According to HISS, YSn2N3 [P-3m1] has an elastic tensor component C11 of 247.6 GPa, an elastic tensor component C12 of 137.5 GPa, an elastic tensor component C13 of 110.4 GPa, an elastic tensor component C33 of 291.1 GPa and an elastic tensor component C44 of 30.49 GPa. According to HSE06, Ni₂PrSiGe [Cmcm, No. 63] (remark: not the ground state) has a V/N of 16 Å3/atom. According to PET-OMat-S (machine-learned potential), PtYP [P6̄m2, No. 187] has a V/N of 19 Å3/atom. According to r2SCAN+rVV10, Sn4Te4SeS [P2/m] (remark: without LO-TO splitting) has a highest Γ-point phonon frequency of 181 cm^-1. According to PET-OMat-S (machine-learned potential), Ti₂Se₃ [R3̄c, No. 167] has an elastic tensor component C44 of 71.34 GPa, a Poisson's ratio (Hill) of 0.237, a polycrystalline longitudinal elastic wave velocity vl of 5.111 km s⁻¹, a polycrystalline shear wave velocity of 3.000 km s⁻¹ and an elastic Debye temperature θD of 359.9 K. According to optB88-vdW, Co₂Lu [I4₁/amd, No. 141] has a DOS near EF (about ±0.4 eV) of 1.250 states/eV per atom, a spin polarization near EF of -37.02 % and a maximum spin magnetic moment on a single atom of 0.886 μB. According to r²SCAN, AlNiRuNb [F4̄3m, No. 216] has a DOS near EF (about ±0.2 eV) of 0.927 states/eV per atom and an average vF of 2.958 10⁵ m/s. According to r²SCAN, rutile-type tungsten dioxide (biaxially strained by +0.5% in the (100) plane) has a theoretical E_gap of 0.0 eV. According to HSE06, Rh4Sn3Pb5 [P-43m] (-1.2% uniaxial strain along [110]) has a V/N of 23 Å3/atom. At the r2SCAN+rVV10 level, InYSe₃ [P3m1, No. 156] shows an electron effective mass m* of 0.19 m_e. According to PET-OMAD-S (machine-learned potential), MoScN₃ [Cmcm, No. 63] (fixed YMoN₃ cell) (remark: without LO-TO splitting) has a highest Γ-point phonon frequency of 860 cm^-1. According to HSE06, Nb₂TiSb [P4₂/mmc, No. 131] has a V/N of 18 Å3/atom. At the HSE06 level, Pb3O4 [Pbam] (+1.5% biaxial strain in the (100) plane) shows a theoretical E_gap of 1.8 eV. In experiments on unstrained Pb3O4 (red lead, P42/mbc), the band gap is 2.25 eV. According to rVV10, ordered W₀.₇₅Mo₀.₂₅SO [Pm, No. 6] has a bulk modulus of 77 GPa. At the vdW-DF2 level, MnCdZnO3 [P-3m1] (remark: not the ground state) shows a magnetization M of 0.8 μB/atom. According to EAM (force field), CuPt₂Ta [Pmmm, No. 47] has a V/N of 15 Å3/atom. At the SevenNet-0 (machine-learned potential) level, InZnHf₄N₂ [P6̄m2, No. 187] shows a bulk modulus of 141 GPa. At the PET-OMat-S (machine-learned potential) level, Zn₄SnSe₅ [Imm2, No. 44] (biaxially strained by -0.5% in the (001) plane) shows an E_strained − E_unstrained of 0.219 meV atom⁻¹ and an average in-plane stress (tensile positive) of -0.268 GPa. At the HSE12 level, IrRhPt10 [C2/m] (+1.5% biaxial strain in the (001) plane) shows a V/N of 15 Å3/atom. According to HSE06, RuPSe [P21/c] (at 6 GPa) has a theoretical direct band gap of 1.652 eV. At the r2SCAN+D3(BJ) level, ordered Hf₀.₇₅Zr₀.₂₅O₂ [Pm, No. 6] shows an orientationally averaged effective hole mass (harmonic average) of 1.115 m_e. According to PET-MAD-S 1.6 (machine-learned potential), ordered Cd₀.₅Zn₀.₅Se₀.₅Te₀.₅ [P3m1, No. 156] (biaxially strained by -1.5% in the (0001) plane) has an E_strained − E_unstrained of 3.480 meV atom⁻¹ and an average in-plane stress (tensile positive) of -1.321 GPa. At the HSE06 level, AlSc₂YN₄ [Pmmm, No. 47] shows a theoretical direct band gap of 1.341 eV. According to r²SCAN, Ag2VPO6 [C2/m] (+2% biaxial strain in the (010) plane, other dimensions held) has a theoretical E_gap of 2.1 eV.